DFT results

FePd4Co4 [C2/m]
functional: HSE06 hybrid DFT
N(E) within ~0.2 eV of E_F: 0.315 states/eV per atom
spin polarization near the Fermi level: -36.69 %
maximum local spin moment: 3.568 μB

CoPd2PtTe6 [No. 148], at 1.5 GPa
functional: r2SCAN meta-GGA
N(E) within ~0.2 eV of E_F: 0.457 states/eV per atom

Rh2NiCuAl4 [No. 38], at 5 GPa
functional: r2SCAN+rVV10+SOC
N(E) within ~0.2 eV of E_F: 0.358 states/eV per atom

Fe2InTaO6 [No. 146]
functional: GGA-PBEsol
N(E) within ~0.2 eV of E_F: 1.124 states/eV per atom

Cu2Al [No. 71]
functional: HSE06 hybrid DFT
N(E) within ~0.2 eV of E_F: 0.176 states/eV per atom
mean Fermi speed: 13.53 10⁵ m/s

Pt3SSe3Te2 [No. 8], +1% biaxial strain in the (001) plane
functional: rev-vdW-DF2
N(E) within ~0.2 eV of E_F: 0.311 states/eV per atom
E_strain: 2.198 meV/atom
mean in-plane stress (negative in compression): 1.516 GPa

θ-tantalum(III) nitride [No. 187], -1.2% biaxial strain in the (10-10) plane
functional: revTPSS
N(E) within ~0.2 eV of E_F: 0.028 states/eV per atom

Ta2W3Mo2 [No. 166], -2% biaxial strain in the (0001) plane
functional: GGA-PBEsol
N(E) within ~0.2 eV of E_F: 0.386 states/eV per atom
E_strain: 16.16 meV/atom
mean in-plane stress (negative in compression): -8.062 GPa

TaPt [No. 221], on the lattice of TaCo
functional: GGA-PBEsol
N(E) within ~0.2 eV of E_F: 1.122 states/eV per atom
mean Fermi speed: 5.716 10⁵ m/s
stiffness matrix element C11: 271.8 GPa
stiffness matrix element C12: 621.1 GPa
stiffness matrix element C44: 115.1 GPa

Pb2ZnSnTe4 [No. 123]
functional: GGA-PBEsol
N(E) within ~0.2 eV of E_F: 0.238 states/eV per atom

Co3Ga [No. 139]
functional: DFT-LDA
N(E) within ~0.2 eV of E_F: 1.599 states/eV per atom
mean Fermi speed: 1.886 10⁵ m/s
spin polarization near the Fermi level: -64.64 %
maximum local spin moment: 1.383 μB

AgPSe2 [No. 166]
functional: GGA-PBEsol
N(E) within ~0.2 eV of E_F: 0.249 states/eV per atom
mean Fermi speed: 5.847 10⁵ m/s